crystal	symmetry	case	functional	specific surface energy [J/m2]
Sn₂CuK₃Si₂	Pmmn	(010) face	DFT (r2SCAN)	0.26
PNS	P2₁2₁2₁	(012) face	r2SCAN+D4	0.76
TlInSe2	Fd-3m	(110) surface	DFT (r2SCAN)	0.24
NbTi₅Te₂	P4̄m2	(211) face	r2SCAN+rVV10	1.58